DFT results

compound & space group & functional & result \\
\hline
K$_2$ZnSiO$_4$ & I$\bar{4}$, no. 82 & r2SCAN+U & enthalpy of formation -2.41 eV/atom \\
Tl4MnI6 & Im-3m & r2SCAN+U+rVV10 & magnetic moment per atom 0.00 Bohr magnetons per atom \\